{"formula": "ordered Ba₀.₅Ca₀.₅B₂C₂(100)", "sg": "P2/c", "xc": "DFT (r2SCAN)", "surface energy [J/m²]": 0.65}
{"formula": "O₂P", "sg": "P2₁/m", "xc": "r2SCAN+rVV10", "density [g/cm³]": 2.79, "energy above competing phases [meV/atom]": 79, "cohesive energy [eV/atom]": 5.02, "experiment": "O2P (phase not stated): density = 2.54 g/cm³ (single crystal, 296 K)"}
{"formula": "CoS₆Ta₂", "sg": "Pm", "xc": "r2SCAN+rVV10", "energy of formation [eV per atom]": -0.93}
{"formula": "Be₃N₃Sc", "sg": "P6₃/mmc", "xc": "hybrid DFT (HSE06)", "computed band gap [eV]": 2.45}
{"formula": "BiCa₂LiO", "sg": "P4/mmm", "xc": "G₀W₀@HSE06 with spin-orbit coupling", "inversion energy by G0W0 (negative if inverted) [eV]": 1.16, "margin of the class by G0W0 [eV]": 1.16, "lasting inversion energy by G0W0 [eV]": 1.16}
{"formula": "Ru3AlSb4", "sg": "P2/m", "xc": "r2SCAN+rVV10", "energy of formation [eV per atom]": -0.32}
{"formula": "Cs₂InScSn₃(102)", "sg": "Pnma", "xc": "DFT (r2SCAN)", "surface energy [J/m²]": 0.10}
{"formula": "NiTiTe2", "sg": "P3m1", "xc": "r2SCAN+rVV10", "volume [Å³ per atom]": 21.8}
{"formula": "BiCaNa", "sg": "P4/nmm", "xc": "DFT (r2SCAN)", "energy of formation [eV per atom]": -0.83}
{"formula": "Bi₂NiO₅", "sg": "Cc", "xc": "r2SCAN+U+rVV10", "net moment [μB per atom]": 0.00}
{"formula": "Fe4Co8Al3P", "sg": "Pm-3m", "case": "double counting: fixed, kelvin: 600", "xc": "r2SCAN+DMFT at 600 K with a fixed double counting", "magnetic ions' share of the states at the poorer edge of the gap by DMFT, taken as 0 if there is no gap or a wide band sets it [%]": 0.00}
{"formula": "Ba₁₁Ir₃O₂₂", "sg": "C222₁", "xc": "hybrid DFT (HSE06)", "computed least direct gap [eV]": 2.13}